Formula; Space group; Case; Functional; Remark; Result
YTaRu₂Os₂Sn₂; P4̄m2, tetragonal; -; r2SCAN; -; cell volume per atom 16.9 Å^3/atom
Ga₁₁O₁₅N; P1, triclinic; -; HSE06; -; "D_calc 6.07 g/cm3; E_hull (compound itself excluded from the hull) 46 meV/atom"
Nb2ReO3; P4/mmm; -; r2SCAN; -; "G 144 GPa; Young's modulus E 368 GPa"
(OF₃)(PF₆); P6₃, hexagonal; -; the Bethe-Salpeter equation for an X-ray absorption spectrum (on r²SCAN's bands); -; BSE-calculated cross-section σ at the first peak of the oxygen K-edge NEXAFS spectrum 18.46 Mb
NdDyBiO₄Cl; P4mm, tetragonal; -; HSE06; 4f levels left out; calculated band gap 2.98 eV
YSi₃O; P3̄m1, trigonal; -; HSE06; -; calculated Eg (direct) 1.64 eV
AlTiTe; P4/nmm, tetragonal; -; optB86b-vdW; -; formation energy -0.46 eV per atom
Tl₄SrTe₃; I4/mcm, tetragonal; temperature: 600, bands: hse06, carriers: holes, doping: 19; AMSET without the carriers' screening of phonons (r²SCAN's bands fitted to HSE06's, with spin-orbit coupling); -; "thermoelectric power from AMSET for 10¹⁹ holes/cm³ at 600 K 198 μV/K; AMSET-calculated p-type power factor maximized over carrier concentration at 600 K 3.2 μW/(cm K²); p-type PF_max (AMSET, best axis, 600 K) 4.6 μW/(cm K²); ratio of the maximum p-type power factor along the best axis to the worst-axis power factor at the same carrier concentration (AMSET, 600 K) 5.1; peak p-type ZT at 600 K with an assumed lattice thermal conductivity 0.15"